Calculated properties

## Mo_Rh at the RhAl(110)/α-quartz SiO2(0001) coincidence interface with O-terminated SiO2, 1 solute per 1.25 nm², 10:6 surface unit cell match, twist angle 0°, SiO2 strain 0.9% and -1.1%
r²SCAN results
remark: this method missed its lab check; an idealized interface, with no sites tried inside the SiO2; the partner has distorted; the conductor would break within itself first; the fracture surfaces are metastable; the bare oxygen-rich face may have a lower form
Rice-Wang embrittlement energy per solute atom, signed negative for embrittlers and positive for cohesion enhancers, solute ending up on the RhAl fracture surface: 0.64 eV
shift in the work of separation per unit interface area due to segregation, for cleavage leaving the solute on RhAl: 0.08 J/m2

## Al substituting for Ni at the coincidence interface of Si-terminated NiSi2(111) with O-terminated α-quartz SiO2(0001), 1 solute per 0.88 nm², 7:4 surface unit cell match, twist angle 19.1°, SiO2 strain 2.4% and 2.4%
r²SCAN results
remark: this method missed its lab check; an idealized interface, with no sites tried inside the SiO2; the partner has distorted; the conductor would break within itself first; the bare oxygen-rich face may have a lower form
Rice-Wang embrittlement energy per solute atom, signed negative for embrittlers and positive for cohesion enhancers, solute ending up on the NiSi2 fracture surface: -1.40 eV
shift in the work of separation per unit interface area due to segregation, for cleavage leaving the solute on NiSi2: -0.26 J/m2

## tantalum at the Σ5 (001) twist grain boundary in face-centered cubic copper, 0.64 nm² per solute atom
RPBE results
remark: only its sign in r2SCAN was checked against measurements
Rice-Wang change in work of separation per solute atom, solute at its most stable site on either fracture surface (negative if embrittling): 0.20 eV

## nitrogen at the Σ5 (001) twist grain boundary in face-centered cubic iridium, 0.74 nm² per solute atom
GGA-PBEsol results
remark: only its sign in r2SCAN was checked against measurements
Rice-Wang change in work of separation per solute atom, solute at its most stable site on either fracture surface (negative if embrittling): -1.55 eV

## Sc solute atom at a CSL interface of Cu(111) and Ru(0001), 1 solute per 0.72 nm², 13:12 surface unit cell match, twist angle 16.1°, Ru strain -2.7% and -2.7%
r²SCAN results
remark: this method missed its lab check; an idealized interface, with no sites tried inside the Ru; the conductor would break within itself first
Rice-Wang ΔW_sep per solute, solute retained on the cleaved Ru surface (< 0 embrittling): -0.38 eV
change in ideal work of separation per area, solute remaining on the Ru surface: -0.08 J/m2

## Y at the Σ7 (321)[-111] symmetric tilt grain boundary in bcc Mo, 0.93 nm² per solute atom
RPBE results
remark: only its sign in r2SCAN was checked against measurements
Rice-Wang change in work of separation per solute atom, solute at its most stable site on either fracture surface (negative if embrittling): -1.14 eV

## Co on the Si site at the (101) twin boundary in MnP-type NiSi, 1.01 nm² per solute atom
GGA-PBEsol results
remark: not checked against measurements; the fracture surfaces are metastable
Rice-Wang change in work of separation per solute atom, solute at its most stable site on either fracture surface (negative if embrittling): -1.10 eV

## Ti substituting for W at the coincidence interface of tetragonal WSi2(110) with Si-terminated 3C-SiC(111), 1 solute per 0.71 nm², 4:9 surface unit cell match, twist angle 0.2°, SiC strain -1.7% and -2.5%
RPBE results
remark: the same calculation in r2SCAN missed its lab check; an idealized interface, with no sites tried inside the SiC
Rice-Wang embrittlement energy per solute atom, signed negative for embrittlers and positive for cohesion enhancers, solute ending up on the WSi2 fracture surface: -0.29 eV

## Ta substituting for Si at the (114)[1-10] symmetric tilt grain boundary in C11b WSi2, one solute atom per 0.82 nm²
r²SCAN results
remark: not checked against measurements; the fracture surfaces are metastable
Rice-Wang change in work of separation per solute atom, solute left in its as-cleaved position (negative if embrittling): 0.26 eV
change in work of separation per unit area (solute left in its as-cleaved position): 0.05 J/m2
energy to transfer the solute from a substitutional site in bulk WSi2 to the free-surface site where cleavage leaves it: -1.85 eV

## Ga segregated to the coincidence interface between Mo(001) and TiN(001), 1 solute per 0.79 nm², 8:9 surface unit cell match, twist angle 45°, TiN strain -0.7% and -0.7%
RPBE results
remark: the same calculation in r2SCAN missed its lab check; an idealized interface, with no sites tried inside the TiN
Rice-Wang ΔW_sep per solute, solute retained on the cleaved Mo surface (< 0 embrittling): -0.34 eV

## interstitial F at the Σ11 (113)[1-10] symmetric tilt grain boundary in fluorite NiSi2, 0.72 nm² per solute atom
r²SCAN results
remark: not checked against measurements; the cut leaves faces that lie above the crystal's plain ones
Rice-Wang change in work of separation per solute atom, solute left in its as-cleaved position (negative if embrittling): -0.93 eV
change in work of separation per unit area (solute left in its as-cleaved position): -0.21 J/m2

## Cu substituting for Al at the coincidence interface of RuAl(110) with Ta-terminated WC-type TaN(0001), one solute atom per 1.51 nm², matched at 6:10 surface cells, rotated by 24.7°, TaN strained by 1.6% and -0.5%
RPBE results
remark: the same calculation in r2SCAN missed its lab check; an idealized interface, with no sites tried inside the TaN; the conductor would break within itself first
Rice-Wang embrittlement energy per solute atom, signed negative for embrittlers and positive for cohesion enhancers, solute ending up on the RuAl fracture surface: 0.19 eV

## Sn on the Ti site at the (113) twin boundary in C54 TiSi2, boundary solute density of one atom per 0.72 nm², a, b and c assigned from shortest to longest axis
RPBE results
remark: not checked against measurements; the fracture surfaces are metastable
Rice-Wang change in work of separation per solute atom, solute left in its as-cleaved position (negative if embrittling): -1.58 eV

## P (Si site) at the Si-term. CoSi2(111)/Si-term. 3C-SiC(111) coincidence interface, 1 solute per 1.10 nm², 9:13 surface unit cell match, twist angle 13.9°, SiC strain 1.5% and 1.5%
r²SCAN results
remark: this method missed its lab check; an idealized interface, with no sites tried inside the SiC; includes a transfer of charge that parted faces wouldn't have
Rice-Wang embrittlement energy per solute atom, signed negative for embrittlers and positive for cohesion enhancers, solute ending up on the SiC fracture surface: 0.24 eV
shift in the work of separation per unit interface area due to segregation, for cleavage leaving the solute on SiC: 0.03 J/m2

## P substitution for Al at the Al-terminated θ-CuAl2(001) ∥ N-terminated WC-type TaN(0001) CSL interface, 1 solute per 1.08 nm², 3:15 surface unit cell match, twist angle 15°, TaN strain 0.1% and -3.7%
RPBE results
remark: the same calculation in r2SCAN missed its lab check; an idealized interface, with no sites tried inside the TaN; may depend strongly on the coverage; the conductor would break within itself first; the fracture surfaces are metastable
Rice-Wang embrittlement energy per solute atom, signed negative for embrittlers and positive for cohesion enhancers, solute ending up on the CuAl2 fracture surface: -1.09 eV

## Sn at the Mo(110)/bilayer graphene coincidence interface, 1 solute atom/1.12 nm², supercell matching 16:22 surface cells, rotation θ = 6.2°, ε(graphene) = -0.1%, -2.6%
r2SCAN+rVV10 results
remark: the same calculation in r2SCAN missed its lab check; an idealized interface, with no sites tried inside the graphene
Rice-Wang cohesion enhancement per segregant atom on the graphene fracture face (negative values indicate embrittlement): 3.96 eV
ΔW_sep/A with the solute on the graphene cleavage surface: 0.57 J/m2